LaTiSb2 in P4/nmm, neutral La vacancy (VLa), supercell size: 32 atoms by HSE06 -> density of states within about 0.4 eV of the Fermi level 0.524 states/eV per atom
YScN2(110) slab in I41/amd, slab thickness = 9.9 Å by AM05 -> ionization potential 2.8 eV
Sc3Zn2Ga in P-3m1, (11-20) surface, 4.7 Å film by HSE06 -> density of states within about 0.2 eV of the Fermi level 0.831 states/eV per atom
ScInN2 in P-4m2, neutral Sc vacancy, 32-atom cell, from the pure elements by OFR2 (remark: doubtful: it includes the strain energy of another functional's geometry) -> defect formation energy 9.8 eV
Y5Ir3 in Cc by r2SCAN -> lattice constant a 12.67 Å, lattice constant b 11.01 Å, lattice constant c 6.267 Å
Ag3BiTe4 in C2/m, neutral Ag-on-Te antisite (next to 5 Ag and 1 Bi), 24-atom cell by r2SCAN -> density of states within about 0.4 eV of the Fermi level 0.405 states/eV per atom
In3GaTeSe3 in Pm, atomically thin sheet, 1 layer thick by PET-OMat-S+D3(BJ) (machine-learned potential) -> energy of formation -0.4 eV per atom
ordered NiSe1.5S0.5, atomically thin sheet by HSE06 -> ionization potential 5.4 eV
Co2NiCu3(11-20) slab in P3m1, slab thickness = 4.9 Å by r2SCAN -> density of states within about 0.2 eV of the Fermi level 0.625 states/eV per atom, largest spin moment on one atom 2.150 μB
CuZn8 in I4/mmm, Ga dopant on a Zn site (GaZn) (next to 2 Cu and 10 Zn), 1-in-24 replacement by r2SCAN -> substitution energy 0.2 eV
BaRh2B2 in I4/mmm, neutral H interstitial (H(i)), pure-element reservoirs, 25-atom supercell by r²SCAN+SOC (remark: doubtful: it includes the strain energy of another functional's geometry) -> defect formation energy -0.5 eV
CsCaSbCl6 in P312, Pb substituting for Sb, 25% Pb by LDA -> net spin moment of the cell 1 μB, largest spin moment on one atom 0.188 μB
NiAlGe in F-43m, (110) surface, 3.9 Å film by HSEsol (remark: doubtful: it includes the strain energy of another functional's geometry) -> surface energy 1.6 J/m²
AgRhGeS4 in Imma, P dopant on a S site (PS) (next to 1 Ag, 1 Ge and 2 Rh), 1-in-16 replacement by PBEsol+DMFT -> largest lasting moment of a d shell in the paramagnet 0.021 μB, largest instantaneous moment of a d shell 1.193 μB
Ga3P2As in P63mc, Hg dopant on a Ga site (HgGa) (next to 1 As and 3 P), 1-in-24 replacement by PBEsol+D3 (remark: doubtful: the moment doesn't fit the electron count, so bands are partly filled on this k-mesh) -> calculated widest gap near the Fermi level 0.833 eV, calculated gap between filled and empty levels 0.000 eV
Si5C3 in P3m1, neutral Si on the C site (SiC) (site 2 of 3), silicon-rich, 32 atoms/cell by LDA (remark: doubtful: it includes the strain energy of another functional's geometry) -> defect formation energy 1.7 eV